{"formula": "amorphous indium-gallium oxide (2:1 In:Ga)", "case": "O atom (bonded to 1 In and 2 Ga; 3.85 Å from the defect) at an O vacancy holding one H (charge -1; as H on metal; the missing O was bonded to 4 In; nearest metals In at 2.1 Å, In at 2.2 Å, In at 2.3 Å, In at 2.4 Å and Ga at 2.7 Å)", "xc": "HSE06 on r2SCAN geometries", "remark": "such values missed their lab check; a learned potential made the glass; it may ionize in a larger cell; metals trap two of the electrons, and in HSE06 such forms are almost never as stable as charge +1", "quadrupole coupling C_Q of ¹⁷O [MHz]": 4.80}
{"formula": "amorphous indium-zinc oxide (2:1 In:Zn)", "case": "O atom (bonded to 3 In; 3.89 Å from the defect) at an O vacancy holding one H (charge +1; as H on metal; the missing O was bonded to 3 In; nearest metals In at 2.0 Å, In at 2.3 Å, In at 3.4 Å, In at 3.6 Å and In at 3.8 Å)", "xc": "r2SCAN meta-GGA", "remark": "such values missed their lab check; a learned potential made the glass", "quadrupole coupling C_Q of ¹⁷O [MHz]": 3.16, "field-gradient asymmetry η": 0.62}
{"formula": "amorphous 4:1:1 indium-gallium-zinc oxide", "case": "O atom (bonded to 2 In, 1 Ga and 1 Zn; 3.93 Å from the defect) at interstitial H (charge +1; as a hydroxyl; nearest metals In at 2.5 Å, Zn at 2.5 Å, In at 2.6 Å, In at 2.8 Å and In at 3.0 Å)", "xc": "LAK on r2SCAN geometries", "remark": "such values missed their lab check; a learned potential made the glass", "quadrupole coupling C_Q of ¹⁷O [MHz]": 2.24}
{"formula": "In2O3 with an amorphous structure", "case": "O atom (bonded to 3 In; 2.68 Å from the defect) at an O vacancy holding two H (charge 0; as two H on metals; the missing O was bonded to 4 In; nearest metals In at 2.1 Å, In at 2.2 Å, In at 2.4 Å, In at 2.9 Å and In at 3.9 Å)", "xc": "HSE06 on r2SCAN geometries", "remark": "such values missed their lab check; a learned potential made the glass", "quadrupole coupling C_Q of ¹⁷O [MHz]": 5.68}
{"formula": "amorphous gallium-zinc oxide (1:1 Ga:Zn)", "case": "O atom (bonded to 2 Ga and 2 Zn at 1.85 to 2.32 Å), defect-free, melt-quenched sample 8", "xc": "LAK on r2SCAN geometries", "remark": "such values missed their lab check; a learned potential made the glass", "quadrupole coupling C_Q of ¹⁷O [MHz]": 4.48}
{"formula": "amorphous 2:3:1 indium-gallium-zinc oxide", "case": "O atom (bonded to 1 In and 3 Ga; to 3 Ga without the defect; 3.44 Å from the defect) at an O vacancy (charge +2; the missing O was bonded to 2 In and 2 Zn; nearest metals In at 1.8 Å, Zn at 2.0 Å, Zn at 2.3 Å, In at 3.0 Å and Ga at 3.3 Å)", "xc": "LAK on r2SCAN geometries", "remark": "such values missed their lab check; a learned potential made the glass", "quadrupole coupling C_Q of ¹⁷O [MHz]": 2.71}
{"formula": "amorphous indium-gallium oxide (1:1 In:Ga)", "case": "O atom (bonded to 1 In and 2 Ga at 1.87 to 2.17 Å), defect-free, melt-quenched sample 7", "xc": "r2SCAN with semicore states", "remark": "such values missed their lab check; a learned potential made the glass", "quadrupole coupling C_Q of ¹⁷O [MHz]": -3.93}
{"formula": "low-density a-InGaZnO4 model with ρ = 4.75 g·cm⁻³", "case": "O atom (bonded to 1 In and 2 Ga; 2.35 Å from the defect) at an O vacancy holding one H (charge -1; as H on metal; the missing O was bonded to 2 In, 1 Ga and 1 Zn; nearest metals In at 1.7 Å, Ga at 2.0 Å, In at 2.4 Å, Zn at 2.7 Å and Zn at 3.4 Å)", "xc": "HSE06 on r2SCAN geometries", "remark": "such values missed their lab check; a learned potential made the glass; it may ionize in a larger cell; metals trap two of the electrons, and in HSE06 such forms are almost never as stable as charge +1", "quadrupole coupling C_Q of ¹⁷O [MHz]": -5.95}